| Formula | Symmetry | System | Functional | Refractive index n at 589 nm from the HSE06 band structure (below the direct band gap) | Δn at 589 nm (HSE06 bands, for hν < direct Eg) |
|---|---|---|---|---|---|
| Pb4La2O7 | P-1, no. 2 | wavelength: 589 | HSE06 with independent particles, at 589 nm | 2.17 | 0.092 |
| Ba2ZrTeO6 | Fm-3m | wavelength: 589 | HSE06 with independent particles, at 589 nm | 2.30 | 0.000 |